Formula  Method  Work of separation [J/m²]  Shortest distance across [Å]  Interface dipole [eV]
tetragonal CuGaS2 (103) on top of orthorhombic Al4CO4 (110)  r2SCAN+rVV10  0.966  1.87  0.667